| formula | case | method | remark | lower bound on the transition state's imaginary frequency [cm-1] |
|---|---|---|---|---|
| (111)-oriented silicon in which every top surface atom carries one H atom | etch step (*Si)3Si(OH) + H2O(g) + H2O(g) → (*Si)2Si(OH)2 + *SiH + H2O(g) (H2O breaking the Si-Si back bond, with a second H2O as the proton's relay), lateral cell size: 1.15 nm² | r²SCAN+rVV10 | - | 1172 |
| OH-terminated amorphous SiO₂ (4.1 OH/nm²) | reaction O-SiMe(OMe)2* + H2O → O-SiMe(OH)(OMe)* + MeOH (co-reactant's ligand exchange; following O-H* + SiMe(OMe)3 → O-SiMe(OMe)2* + MeOH; the grafted Si is bonded to one O of the surface), 1.45 nm² simulation cell | r²SCAN+rVV10 | one patch of a glass that a learned potential made | 368 |
| H/Ge(100)-(2×1) with H-Ge-Ge-H dimers | etch step (*Ge)2(*GeH)GeH + H2O(g) → (*Ge)2GeH(OH) + *GeH2 (H2O breaking the Ge-Ge dimer bond), lateral cell size: 1.28 nm² | r²SCAN+rVV10 | so low a frequency is only rough | 162 |
| (3 NH₂ + 1 NH₃) per 4 top Al atoms on AlN(0001) | reaction N-H* + MoCp2H2 → N-MoH(C5H5)2* + H2 (MoCp2H2 = bis(cyclopentadienyl)dihydridomolybdenum), 1.00 nm² periodic slab model | r²SCAN+rVV10 | the polar slab has an unscreened field | 916 |